First-principles data

According to r2SCAN, monoclinic CaBi₄O₉ (#13) has a hole effective mass along the b axis of 1.8 m_0, a m* of holes at 5° from the a-axis of 2.4 m_0 and an effective mass of holes at 5° to the ab-plane normal of 6.9 m_0. According to r2SCAN, triclinic LiBSe₃ (#2) has a hole mass 13° off the bc-plane normal of 0.62 m_0 and an effective mass of holes at 13° to the b-axis of 0.97 m_0. According to r2SCAN, Rb2ThMo3O12 (C2/c) has a hole effective mass along [001] of 3.6 m_0 and a hole effective mass along the b axis of 24 m_0. At the r2SCAN level, Sc6IrO12 (R-3) shows an effective mass of holes in the a–b plane of 3.7 m_0 and a hole effective mass along [001] of 5.1 m_0. According to r2SCAN, LiPSeS2 (C2/m) has an effective mass of holes at 5° to the ab-plane normal of 0.70 m_0, a hole effective mass along the b axis of 1.0 m_0 and a m* of holes at 5° from the a-axis of 2.4 m_0. According to r²SCAN+rVV10, orthorhombic Cs₂ZnVS₄ (#70) has a hole effective mass along the b axis of 15 m_0, a hole effective mass along the a axis of 16 m_0 and a hole effective mass along [001] of 32 m_0. At the r²SCAN+rVV10 level, monoclinic K₂BaThS₄ (#10) shows a hole mass 3° off the bc-plane normal of 1.0 m_0, a hole effective mass along the b axis of 1.2 m_0 and a m* of holes at 3° from the c-axis of 3.3 m_0. At the r2SCAN level, monoclinic BiRuO₄ (#15) shows a m* of holes at 8° from the a-axis of 0.27 m_0, a hole effective mass along the b axis of 0.84 m_0 and an effective mass of holes at 8° to the ab-plane normal of 1.0 m_0.